Simulation summary

Ba5O4 [No. 71], spin-orbit: if heavy
functional: linear response in r2SCAN
electron-phonon coupling constant λ: 0.40

Nb4CN2 [No. 65], spin-orbit: if heavy
functional: linear response in r2SCAN
electron-phonon coupling constant λ: 0.80

Be2GeS4 [No. 111], temperature: 300, grain: 20
functional: DFT-HSE06
HSE06 lattice thermal conductivity κ_lat in the c direction at room temperature from the phonon Boltzmann equation: 31.53 W m⁻¹ K⁻¹

AuSbTe [No. 15], temperature: 300, bands: hse06, carriers: holes, doping: 19
functional: r2SCAN's bands fitted to HSE06's (with spin-orbit coupling)
HSE06+SOC band gap of the bands used: 0.40 eV

Mg2In3AlO8 [No. 12]
functional: DFT-HSE06
calculated Eg^dir: 3.50 eV
calculated band gap in the presence of spin-orbit coupling: 3.36 eV

1T-PtS2
functional: r2SCAN+rVV10
bulk modulus: 50 GPa

(NO)(BF4) [No. 62]
functional: BSE on r2SCAN
linear dichroism at the O 1s absorption edge: 14.40 Mb
BSE core-exciton binding energy of the first O K-edge peak: 7.7 eV

SrCo2Al9 [No. 191], spin-orbit: if heavy
functional: DFT-r2SCAN
line resistivity at 8 nm linewidth and 300 K (square cross-section, r2SCAN with any spin-orbit coupling correction): 24.0 μΩ·cm
charge-carrier thermal conductivity κe (300 K): 60.00 W m⁻¹ K⁻¹

MgGe3Te4 [No. 8], temperature: 300
functional: r2SCAN+rVV10
κph ∥ c (300 K, BTE, r2SCAN): 1.82 W m⁻¹ K⁻¹

PbPtO2 [Pccm]
functional: r2SCAN+rVV10
volume per atom: 15.2 Å³/atom

Mg4Ni6Ge2AsO16 [No. 12]
functional: DFT-r2SCAN
remark: the magnetic order is undecided
maximum on-site magnetic moment: 1.54 μ_B
spontaneous magnetization: 0.00 T
magnitude of the spin polarisation P at the Fermi energy: 0.00 %
energy of the lowest non-ferromagnetic order relative to the ferromagnetic state: -43 meV per magnetic atom

K2Ni3TeO8 [No. 14]
functional: r2SCAN+U
remark: the magnetic order is undecided
maximum on-site magnetic moment: 1.66 μ_B
spontaneous magnetization: 0.24 T
energy of the lowest non-ferromagnetic order relative to the ferromagnetic state: 0.0 meV per magnetic atom

AlGe8Sb [Imm2]
functional: r2SCAN+rVV10
calculated density: 5.07 g/cm³
energy relative to competing phases: 48 meV/atom
cohesive energy of the solid: 3.90 eV atom⁻¹

TiNb3 [No. 71]
functional: phonons alone in r2SCAN, at 300 K
electron MFP at room temperature from r²SCAN: 1.5 nm

Cu2Pt4SiB2S10 [P2221]
functional: DFT-HSE06
calculated Eg^dir: 1.73 eV

NF3 [No. 205]
functional: r2SCAN+rVV10
total magnetic moment per atom: 0.00 μ_B/atom